orthorhombic AlGaRb2Se4 [Fddd, #70]; r²SCAN+rVV10 shifted to the HSE06 gap; direct absorption onset at α = 1 μm⁻¹: 3.72 eV; theoretical absorption onset relative to the band gap: 0.42 eV; direct absorption onset at α = 10 μm⁻¹: 4.21 eV; direct-transition absorption coefficient α(589 nm): 0.00 per μm; ideal PCE at 0.5 μm absorber thickness (direct transitions only): 0.6 %
monoclinic Cl6Cs3NaRb2 [C2/m, #12]; r²SCAN+rVV10 shifted to the HSE06 gap; direct absorption onset at α = 1 μm⁻¹: 6.20 eV; theoretical absorption onset relative to the band gap: 0.04 eV; direct absorption onset at α = 10 μm⁻¹: 6.76 eV; direct-transition absorption coefficient α(589 nm): 0.00 per μm; ideal PCE at 0.5 μm absorber thickness (direct transitions only): 0.0 %
rhombohedral Cl8PbRb3Tl3 [R-3m, #166]; r²SCAN+rVV10 shifted to the HSE06 gap; direct absorption onset at α = 1 μm⁻¹: 4.75 eV; theoretical absorption onset relative to the band gap: 0.27 eV; direct absorption onset at α = 10 μm⁻¹: 5.28 eV; direct-transition absorption coefficient α(589 nm): 0.00 per μm; ideal PCE at 0.5 μm absorber thickness (direct transitions only): 0.0 %
InGaF4 [C2/c]; r²SCAN shifted to the HSE06 gap; direct absorption onset at α = 1 μm⁻¹: 3.90 eV; theoretical absorption onset relative to the band gap: 0.36 eV; direct absorption onset at α = 10 μm⁻¹: 4.32 eV; direct-transition absorption coefficient α(589 nm): 0.00 per μm; ideal PCE at 0.5 μm absorber thickness (direct transitions only): 0.1 %
LiHo3Ge2O8F2 [C2/c]; r²SCAN shifted to the HSE06 gap (remark: 4f levels left out); direct absorption onset at α = 1 μm⁻¹: 6.24 eV; theoretical absorption onset relative to the band gap: 0.06 eV; direct absorption onset at α = 10 μm⁻¹: 6.99 eV; direct-transition absorption coefficient α(589 nm): 0.00 per μm; ideal PCE at 0.5 μm absorber thickness (direct transitions only): 0.0 %
orthorhombic Al4BaO8Pb [Imm2, #44]; r²SCAN shifted to the HSE06 gap; direct absorption onset at α = 1 μm⁻¹: 5.74 eV; theoretical absorption onset relative to the band gap: 0.07 eV; direct absorption onset at α = 10 μm⁻¹: 5.82 eV; direct-transition absorption coefficient α(589 nm): 0.00 per μm; ideal PCE at 0.5 μm absorber thickness (direct transitions only): 0.0 %
orthorhombic H4KMgNa [Cmcm, #63]; r²SCAN shifted to the HSE06 gap; direct absorption onset at α = 1 μm⁻¹: 4.70 eV; theoretical absorption onset relative to the band gap: 0.25 eV; direct absorption onset at α = 10 μm⁻¹: 4.95 eV; direct-transition absorption coefficient α(589 nm): 0.00 per μm; ideal PCE at 0.5 μm absorber thickness (direct transitions only): 0.0 %
trigonal Cl9Fe2K3 [P-3m1, #164]; r²SCAN+U+rVV10 shifted to the HSE06 gap; direct absorption onset at α = 1 μm⁻¹: 2.99 eV; theoretical absorption onset relative to the band gap: 0.01 eV; direct absorption onset at α = 10 μm⁻¹: 3.32 eV; direct-transition absorption coefficient α(589 nm): 0.00 per μm; ideal PCE at 0.5 μm absorber thickness (direct transitions only): 4.7 %
tetragonal Ce2O6Th [I4/mmm, #139]; r²SCAN shifted to the HSE06 gap; direct absorption onset at α = 1 μm⁻¹: 3.53 eV; theoretical absorption onset relative to the band gap: 0.06 eV; direct absorption onset at α = 10 μm⁻¹: 3.70 eV; direct-transition absorption coefficient α(589 nm): 0.00 per μm; ideal PCE at 0.5 μm absorber thickness (direct transitions only): 1.1 %
trigonal Cl6CrLiPb [P-31c, #163]; r²SCAN+U shifted to the HSE06 gap; direct absorption onset at α = 1 μm⁻¹: 3.28 eV; theoretical absorption onset relative to the band gap: 0.15 eV; direct absorption onset at α = 10 μm⁻¹: 3.57 eV; direct-transition absorption coefficient α(589 nm): 0.00 per μm; ideal PCE at 0.5 μm absorber thickness (direct transitions only): 2.4 %
trigonal Br6CaKPu [P-31c, #163]; r²SCAN+rVV10 shifted to the HSE06 gap; direct absorption onset at α = 1 μm⁻¹: 5.45 eV; theoretical absorption onset relative to the band gap: 1.85 eV; direct absorption onset at α = 10 μm⁻¹: 6.15 eV; direct-transition absorption coefficient α(589 nm): 0.00 per μm; ideal PCE at 0.5 μm absorber thickness (direct transitions only): 0.0 %
tetragonal CrFeMgO4 [P4_122, #91]; r²SCAN+U shifted to the HSE06 gap; direct absorption onset at α = 1 μm⁻¹: 3.44 eV; theoretical absorption onset relative to the band gap: 0.28 eV; direct absorption onset at α = 10 μm⁻¹: 3.67 eV; direct-transition absorption coefficient α(589 nm): 0.00 per μm; ideal PCE at 0.5 μm absorber thickness (direct transitions only): 1.6 %
trigonal BiK3O9Ta2 [P-3m1, #164]; r²SCAN shifted to the HSE06 gap; direct absorption onset at α = 1 μm⁻¹: 3.85 eV; theoretical absorption onset relative to the band gap: 0.87 eV; direct absorption onset at α = 10 μm⁻¹: 4.18 eV; direct-transition absorption coefficient α(589 nm): 0.00 per μm; ideal PCE at 0.5 μm absorber thickness (direct transitions only): 0.6 %
monoclinic FeNaO8Ti3 [Cm, #8]; r²SCAN+U shifted to the HSE06 gap; direct absorption onset at α = 1 μm⁻¹: 3.94 eV; theoretical absorption onset relative to the band gap: 0.01 eV; direct absorption onset at α = 10 μm⁻¹: 4.08 eV; direct-transition absorption coefficient α(589 nm): 0.00 per μm; ideal PCE at 0.5 μm absorber thickness (direct transitions only): 0.1 %
C15H12AgF3N4O3S [P-1]; r²SCAN+rVV10 shifted to the HSE06 gap; direct absorption onset at α = 1 μm⁻¹: 4.01 eV; theoretical absorption onset relative to the band gap: 0.04 eV; direct absorption onset at α = 10 μm⁻¹: 4.04 eV; direct-transition absorption coefficient α(589 nm): 0.00 per μm; ideal PCE at 0.5 μm absorber thickness (direct transitions only): 0.0 %
orthorhombic Br4HgLiNa [Imma, #74]; r²SCAN+rVV10 shifted to the HSE06 gap; direct absorption onset at α = 1 μm⁻¹: 2.96 eV; theoretical absorption onset relative to the band gap: 0.05 eV; direct absorption onset at α = 10 μm⁻¹: 3.66 eV; direct-transition absorption coefficient α(589 nm): 0.00 per μm; ideal PCE at 0.5 μm absorber thickness (direct transitions only): 5.0 %
CsUBr6 [R-3m]; r²SCAN+U shifted to the HSE06 gap; direct absorption onset at α = 1 μm⁻¹: 2.81 eV; theoretical absorption onset relative to the band gap: 0.07 eV; direct absorption onset at α = 10 μm⁻¹: 3.31 eV; direct-transition absorption coefficient α(589 nm): 0.00 per μm; ideal PCE at 0.5 μm absorber thickness (direct transitions only): 6.8 %
rhombohedral CmBN2 [R-3c, #167]; r²SCAN shifted to the HSE06 gap; direct absorption onset at α = 1 μm⁻¹: 3.41 eV; theoretical absorption onset relative to the band gap: 0.01 eV; direct absorption onset at α = 10 μm⁻¹: 3.79 eV; direct-transition absorption coefficient α(589 nm): 0.00 per μm; ideal PCE at 0.5 μm absorber thickness (direct transitions only): 1.6 %
LaIn2AlS6 [C2/c]; r²SCAN+rVV10 shifted to the HSE06 gap; direct absorption onset at α = 1 μm⁻¹: 3.08 eV; theoretical absorption onset relative to the band gap: 0.06 eV; direct absorption onset at α = 10 μm⁻¹: 3.48 eV; direct-transition absorption coefficient α(589 nm): 0.00 per μm; ideal PCE at 0.5 μm absorber thickness (direct transitions only): 3.8 %
monoclinic Br4PbSr [C2/m, #12]; r²SCAN shifted to the HSE06 gap + spin-orbit coupling; direct absorption onset at α = 1 μm⁻¹: 3.47 eV; theoretical absorption onset relative to the band gap: 0.08 eV; direct absorption onset at α = 10 μm⁻¹: 3.88 eV; direct-transition absorption coefficient α(589 nm): 0.00 per μm; ideal PCE at 0.5 μm absorber thickness (direct transitions only): 1.3 %
triclinic AsF3IRb [P-1, #2]; r²SCAN shifted to the HSE06 gap; direct absorption onset at α = 1 μm⁻¹: 4.42 eV; theoretical absorption onset relative to the band gap: 0.01 eV; direct absorption onset at α = 10 μm⁻¹: 4.61 eV; direct-transition absorption coefficient α(589 nm): 0.00 per μm; ideal PCE at 0.5 μm absorber thickness (direct transitions only): 0.0 %
alpha-O7P2Sr2; r²SCAN shifted to the HSE06 gap; direct absorption onset at α = 1 μm⁻¹: 8.02 eV; theoretical absorption onset relative to the band gap: 1.03 eV; direct absorption onset at α = 10 μm⁻¹: 9.09 eV; direct-transition absorption coefficient α(589 nm): 0.00 per μm; ideal PCE at 0.5 μm absorber thickness (direct transitions only): 0.0 %
tetragonal F4O2ReTl [P-42_1m, #113]; r²SCAN+rVV10 shifted to the HSE06 gap; direct absorption onset at α = 1 μm⁻¹: 3.92 eV; theoretical absorption onset relative to the band gap: 0.11 eV; direct absorption onset at α = 10 μm⁻¹: 4.92 eV; direct-transition absorption coefficient α(589 nm): 0.00 per μm; ideal PCE at 0.5 μm absorber thickness (direct transitions only): 0.1 %
triclinic CuFO3Sb [P-1, #2]; r²SCAN shifted to the HSE06 gap; direct absorption onset at α = 1 μm⁻¹: 3.11 eV; theoretical absorption onset relative to the band gap: 0.37 eV; direct absorption onset at α = 10 μm⁻¹: 3.30 eV; direct-transition absorption coefficient α(589 nm): 0.00 per μm; ideal PCE at 0.5 μm absorber thickness (direct transitions only): 3.3 %